formula & space group & case & measured & theory & remark & result \\
\hline
Gd3NbO7 & C2221, orthorhombic & +4.5% shear strain between [010] and [100] & - & r2SCAN & - & largest spin moment on one atom 6.750 μB \\
Ge3TeSeS4 & - & atomically thin sheet & - & rSCAN & doubtful & electron affinity 5.57 eV \\
CoRuNi4Zn2C2 & I4/mmm & - & - & PBEsol & - & volume 10.6 Å³/atom \\
In2O3 & C2/m & -1.5% biaxial strain in the (001) plane & unstrained In2O3 (Ia-3): electron mass = 0.3 m_e (density-of-states) & r2SCAN & - & mean electron effective mass 0.16 m_e \\
ZnSnBi2 & I-42d & - & - & LDA & - & density of states within about 0.2 eV of the Fermi level 0.108 states/eV per atom \\
ZnRhTe & F-43m, cubic & -1.2% biaxial strain in the (110) plane & - & vdW-DF2 & - & volume 22.0 Å³/atom \\
B2 CaHg & - & - & - & HSE06 & - & bulk modulus 38 GPa \\
Cu2SiSe3 & Cc, monoclinic & +3% biaxial strain in the (100) plane & - & r2SCAN & - & median energy of the optical transitions 3.401 eV; energy relative to the unstrained cell 15.82 meV/atom; mean in-plane stress, positive in tension 3.984 GPa \\